PBEsol predicts that the band of the bend of OH bonded to two Al (the 3rd highest in wavenumber of 3 such; 4 modes per cell) at the reacting site after the step O-H* + (O)2HfCl2* → (O)3HfCl* + HCl (earlier: HfCl4 binds at O-H and loses Cl as HCl, then the grafted group loses Cl as HCl to another O-H) on hydroxylated α-Al₂O₃(0001) surface with 15.3 bridging OH groups per nm² (cell covering 1.4 square nanometres) (remark: such values missed their lab check in r2SCAN+rVV10; the product may have lower forms; less sure, as it couples to atoms that were held) has a harmonic vibrational frequency (intensity-weighted average) of 759 cm⁻¹.
r²SCAN ΔSCF on r²SCAN+rVV10 geometries predicts that a surface Zn atom (bonded to O and 2 F, and to Cl of the adsorbate; 0.2 Å below the adsorbate-free surface's top heavy atom) beside intact adsorbed SiMe3Cl on fluorinated wurtzite ZnO(10-10), with 11.9 F per nm² (coverage 0.75 per nm²) (remark: its lab check passed, but had no case like this; the surface is metastable, as it has a lower form; at best metastable, as a reacted form is lower; a bond of the surface opens) has an EB(Zn 2p3/2) − EB(substrate Zn 2p3/2) of 0.79 eV, a Zn 2p3/2 core-level shift excluding final-state screening, relative to the same line of the substrate of 0.10 eV and a final-state contribution to the Zn 2p3/2 core-level shift relative to the substrate peak of 0.69 eV.
LAK on r²SCAN geometries predicts that a Ga atom (bonded to 4 O; 2.67 Å from the defect) at an O vacancy holding one H (charge +1; as H on metal; the missing O was bonded to 1 In and 2 Ga; nearest metals Ga at 1.7 Å, In at 2.2 Å, Ga at 2.8 Å, Ga at 3.0 Å and Ga at 3.3 Å) in amorphous InGaO_x (In/Ga = 1/5) (remark: such values missed their lab check; a learned potential made the glass; includes a lasting rearrangement of the glass) has a ⁷¹Ga quadrupole coupling C_Q (eQV_zz/h) of 13.9 MHz.
r2SCAN gives In2O3 (Ia-3) with As on 3.12% of the In sites (9.5×10²⁰ cm⁻³) (periodic array of neutral dopants, site beside 6 O, at the undoped r2SCAN lattice, site symmetry 1) (remark: not checked against measurements; another form is close in energy, and other methods may prefer it) a linear lattice strain per unit dopant concentration of 0.25 Å3 and a theoretical ΔEg from dopant-induced strain only of -0.004 eV.